Calculated properties

Within rev-vdW-DF2, Ni/NiSi2(111) (adatom, Si-terminated surface, preadsorbed Cl at 5.2 nm⁻²) (surface cell area 1.15 nm²) (remark: this method missed its lab check on clean surfaces) is found to have a formation energy with solid elemental Ni as reference of -0.49 eV and a coverage-induced change in adsorption energy from the clean surface (positive if weaker) of -0.21 eV.
SiHCl3* → SiHCl2* + Cl* over Ni/Si-terminated NiSi(111) carrying 1.9 dmap/nm² (1.54 nm² cell, dmap: 1-dimethylamino-2-propoxide) was studied in RPBE//rev-vdW-DF2 (remark: the layer has a lower arrangement that the search missed; any barrier to entering the layer is left out; the saddle is mainly another motion than the bond's breaking), where its E_a,app (from the gas-phase reactant) equals 1.37 eV.
Within G0W0@ωB97X-D3(BJ)//ωB97X-D3(BJ), gaseous CoBr(CO)3 (name: bromotricarbonylcobalt) (remark: not checked against measurements; a ground state's spin is unsure) is found to have an electron binding energy of occupied level 1, numbered downward from the highest with degenerate levels taken together of 8.8 eV, an electron binding energy of occupied level 2, numbered downward from the highest with degenerate levels taken together of 9.2 eV, an electron binding energy of occupied level 3, numbered downward from the highest with degenerate levels taken together of 9.4 eV, an electron binding energy of occupied level 4, numbered downward from the highest with degenerate levels taken together of 9.5 eV, an electron binding energy of occupied level 5, numbered downward from the highest with degenerate levels taken together of 9.7 eV and an electron binding energy of occupied level 6, numbered downward from the highest with degenerate levels taken together of 10.5 eV.
an unsupported 6-cation-layer ZrO2 (110) slab cleaved from the tetragonal P42/nmc phase (1 O removed from each face of the 26 Å² slab cell with 2 F added for each one, indexed using cell edges of 3.6, 3.6 and 5.2 Å) was studied in r2SCAN on r2SCAN+rVV10 geometries (remark: not checked against measurements; the bare film is only metastable; it may have no barrier to the lower form; only metastable), where its E_sub per substitution of 2 F for one O on the pristine slab, using HF and producing H2O (negative when energetically favoured) equals -2.645 eV.